tetragonal Ga2AsP(100) [zincblende (110)]/trigonal Se(10-10) stack by r²SCAN+rVV10 -> work of separation 0.44 J m-2, minimum distance across the interface d_min 2.28 Å, interface dipole (ID) 0.13 eV
P42/mnm MoO2(100) on P42/nmc Nb4O5(100) by r²SCAN+rVV10 -> work of separation 3.42 J m-2, minimum distance across the interface d_min 1.93 Å, ΔΦ (film relative to the substrate) 2.00 eV
cubic SrTe(100)/rhombohedral YOF(0001) stack by r²SCAN+rVV10 -> work of separation 0.39 J m-2, minimum distance across the interface d_min 2.54 Å, interface dipole (ID) 0.37 eV
monoclinic TaTe2(20-1)/face-centered cubic Al(111) stack by r²SCAN+rVV10 -> work of separation 0.59 J m-2, minimum distance across the interface d_min 2.93 Å, ΔΦ (film relative to the substrate) 0.82 eV